Computed values

r2SCAN gives zirconium niobium silicide (ZrNb2Si) (Cmcm, orthorhombic) an unscreened Drude plasma energy of 3.23 eV, a minimum unscreened ħω_p over polarizations of 2.74 eV, a lowest bulk plasmon energy of 18.44 eV, a solar absorptance of an opaque sample of 43 %, a visible transmittance T_vis at a film thickness of 10 nm of 21 % and a width of the energy range where the principal components of Re ε differ in sign of 0.00 eV.
r2SCAN gives the Co-Rh-Ga compound Co2RhGa4 (I4/mmm, tetragonal) a real part of the dielectric function at 633 nm of -1.5 and an imaginary permittivity ε″ at 633 nm of 18.